Formula	Space group	System	Method	Remark	Result
vacuum-separated HfO₂ (011) slab containing 8 cation planes and constructed from the non-centrosymmetric orthorhombic structure (space group Pca2_1)	-	polarization axis c, +1.5% applied biaxial strain, 1 OH⁻ bound to the positively poled surface and as many H⁺ to the negatively poled one per 38 Å² cell	PBEsol on r2SCAN+rVV10 geometries	not checked against measurements; the bare film is only metastable	energy change from the bare film (per pair of charges put on the faces, taking up H2O, negative if favorable) -2.541 eV
conversion of the adsorbed acetylacetonate complex Al(acac)Cl to Al(acac)* and Cl* on RuAl(110) terminated by a mixed aluminum–ruthenium layer	-	acac: acetylacetonate	rev-vdW-DF2	this method puts whole depositions too far uphill	reaction energy (each species adsorbed separately) 0.51 eV
amorphous SiO₂ containing one OH for every six silicon atoms (simulated as Si₃₆O₇₅H₆)	-	one Cl2 molecule, at one cell's bottleneck, in a ring of 11 Si and 11 O atoms, centred 2.07 Å from the nearest atom of the undisturbed glass, closest contact Cl to O 2.68 Å	transition-state theory on r2SCAN+rVV10	not checked against measurements; the glass is a bond-switching model; may hold only below about 10^3 Pa; counted from a lower form of the glass; a lower path may be missing; uncertain by an order of magnitude or more; a real film may be far more permeable	log10 of the permeability in mol/(m s Pa) (that cell's, dilute gas, 25 °C) -50.4
CH₃N(CH₃)CH₂CH₂NCH₃* → CH₃N(CH₃)CH₂CHNCH₃* + H* on the Al-terminated NiAl(100) surface	-	-	optB88-vdW//rev-vdW-DF2	not checked against measurements	reaction energy (each species adsorbed separately) -0.74 eV
clean p(2×2)-reconstructed Ge(100) surface with asymmetric dimers	-	band of the rock of CH3 bonded to N (the 2nd highest in wavenumber of 3 such; 4 modes per cell) at the reacting site after the step Hf(NMe2)4 → Hf(NMe2)3* + NMe2*, slab model with a cell area of 1.3 nm²	DFT (PBEsol)	another conformer than in r2SCAN+rVV10; the product may have lower forms	harmonic wavenumber (intensity-weighted mean) 1097 cm-1
octafluorocyclobutane adsorbed on fluorinated monoclinic ZrO2(-111), with 18.0 F per nm²	-	molecularly adsorbed at 0.75 per nm²	RPBE-D3//r2SCAN+rVV10	not checked against measurements; the surface is metastable, as it has a lower form	adsorption energy (negative if bound) -0.13 eV
CF₂* on bixbyite In₂O₃(111) fluorinated to 10.1 F per nm²	-	molecularly adsorbed at 0.56 per nm²	r2SCAN+rVV10	electrons probably enter the slab's conduction band, so it's sensitive to the cell and method; a lower structure may have been missed; one of several forms of this termination	shortest bond from adsorbate C to surface F 1.40 Å; shortest bond from adsorbate C to surface O 1.33 Å; largest change in C-F bond length on adsorption 0.026 Å
rutile germania	No. 136	Ta in an interstitial position, ground-state configuration along the migration path	r2SCAN meta-GGA	a rival form or path lies close; not checked against measurements	relaxation volume (charge +3, Fermi level at the valence band top) 32.5 Å³; relaxation volume (charge +3, Fermi level at the conduction band bottom) 57.2 Å³
alpha-Al2O3	R-3c	C on Al's site next to Zn on Al's site, charge +3, spin 3/2, about C3 symmetry, nucleus: Al with 6 O at 1.84 to 2.00 Å, 1.86 Å from the atom with the most spin, mean of 3 alike	DD-PBE0 on HSE06 geometries	a state with opposed spins is lower; the ground state is unsure	quadrupole coupling eQVzz/h of ²⁷Al 2.14 MHz; net spin on the atom (in its Voronoi cell) -0.005 electrons
a-Al₃O₃N	-	reaction Al-O + H2 → Al-H + H-O of one molecule with one Al-O bond, attack on Al bonded to 3 O and 1 N, at one 1.74 Å bond chosen for a low-energy TS, the leaving O linking 3 Al with angles of 117° and 126° to that bond	r2SCAN+rVV10	this method missed its lab check on reaction energies; a learned potential made the glass; other bonds change too; the search is unsure in glasses with a metal; the attacked bond doesn't fully break	reaction energy (from the free gas and the empty glass, negative if favourable) 1.04 eV
H_i near the o-Hf₀.₅Zr₀.₅O₂(100)/a-SiO₂ interface	-	6.2 Å inside o-Hf₀.₅Zr₀.₅O₂ from interface #2, 1 O neighbours at charge +1, 1 Hf and 1 Zr neighbours at charge -1	TASK	one site in one model; a metastable level in HSE06; the H stays a proton, with its electrons on the stack's own atoms; its depth differs with its charge; the same calculation in HSE06 missed its lab check	transition level above valence band of orthorhombic Hf0.5Zr0.5O2 (+1/0) 4.84 eV
hydrogen interstitial (H_i) in amorphous In-Y oxide with In:Y = 5:1	-	-	HSE06 (relaxed in HSE06)	a learned potential made the glass; not checked against measurements; the RPA puts such levels lower in energy	standard deviation over sites of the transition level (+1/-1, counting only the hydride at -1) 0.26 eV